Calculated properties

## Ca1 Ge1 Na2 O4 (space group Pmn21, #31)
r2SCAN results
shear modulus: 21 GPa
elastic modulus: 58 GPa

## calcium zirconium oxide (Ca3Zr2O7) (space group Cmc21, #36)
r2SCAN results
shear modulus: 74 GPa
elastic modulus: 189 GPa

## magnesium nickel fluoride (MgNiF6) (space group R-3, #148)
r2SCAN+rVV10 results
shear modulus: 42 GPa
elastic modulus: 100 GPa

## full-Heusler Mn2TiSi
r2SCAN results
shear modulus: 105 GPa
elastic modulus: 270 GPa